First-principles data

orthorhombic V4Mn3Ga [Pmmm] / r2SCAN / states at the Fermi level 0.63 per eV per atom
monoclinic BaCuRuF7 [Cc] / r2SCAN / electrons per atom (filled shells, Ba 5p) 6.0 / band centre from the valence band top (filled shells, Ba 5p) -11.79 eV / electrons per atom (filled shells, Cu 3d) 9.2 / band centre from the valence band top (filled shells, Cu 3d) -2.43 eV / electrons per atom (filled shells, Ru 4d) 6.0 / band centre from the valence band top (filled shells, Ru 4d) -2.47 eV
orthorhombic SrBr3 [Pmmn] / r²SCAN+rVV10 / volume 32.0 Å³ per atom
Tl2CeS3 [C2/m] / r²SCAN+rVV10 / elastic constant (C44) 20.2 GPa / elastic constant (C55) 21.7 GPa / elastic constant (C66) 18.2 GPa / elastic constant (C15) -7.4 GPa / elastic constant (C25) 11.1 GPa / elastic constant (C35) 2.0 GPa
orthorhombic Sc5CAs2 [Pbam] / r2SCAN / absorption of a small sphere in water (400 to 700 nm) 13 μm²/μm³ / absorption of a small sphere in water (700 to 1350 nm) 9.0 μm²/μm³
monoclinic NaSr2NpO6 [P21/c] / r2SCAN / nearest neighbours (Np–O) 2.00 Å / nearest neighbours (Na–O) 2.36 Å / nearest neighbours (Sr–O) 2.49 Å
tetragonal LiBaIn [I4/mmm] / r2SCAN / plasma frequency 2.13 eV / rms Fermi velocity 3.40 ×10⁵ m/s / resistivity times mean free path 42.6 ×10⁻¹⁶ Ω m² / lowest plasma frequency 0.71 eV / highest plasma frequency 2.56 eV / resistivity times mean free path along best axis 29.8 ×10⁻¹⁶ Ω m²
Sr2Ir [Fm-3m] / r2SCAN / volume 31.3 Å³ per atom